Simulation summary

In5Bi2Te (Fmm2), neutral Te vacancy, 32-atom cell, from the pure elements; DFT (PBEsol); formation energy: 1.41 eV